crystal; symmetry; functional; net magnetic moment μ [μ_B/atom]
intermetallic TaMnCo4; F-43m, no. 216; r²SCAN; 1.55